Computed values

compound & system & method & remark & lg(r_net / s⁻¹) per site, competing pathways excluded, T = 150 °C & lg(r_net / s⁻¹) per site, competing pathways excluded, T = 250 °C & lg(r_net / s⁻¹) per site, competing pathways excluded, T = 350 °C & lg(r_net / s⁻¹) per site, competing pathways excluded, T = 450 °C \\
\hline
amorphous SiO2 with 4.1 OH per nm² & reaction O-H* + Ru(EtCp)(dmpd) → O-Ru(dmpd)* + EtCpH (Ru(EtCp)(dmpd) = (2,4-dimethylpentadienyl)(ethylcyclopentadienyl)ruthenium), 1.45 nm² cell, gas at 10 Pa & transition-state theory on r2SCAN+rVV10 & this method missed its lab check on sticking probabilities; an approximate top, which may be no true saddle; one patch of a glass that a learned potential made; the saddle may be that of another motion; the slab has a lower form; with estimated vibrations & -9.4 & -6.8 & -5.1 & -4.0 \\